Compound	Space group	Method	Remark	Result
MgCu₂S₂	P4̄m2, no. 115	HSE06 hybrid DFT	-	calculated smallest direct gap 1.406 eV
La₂PdSiO₆	P4/mmm, no. 123	LAK	doubtful	density of states within about 0.2 eV of the Fermi level 0.109 states/eV per atom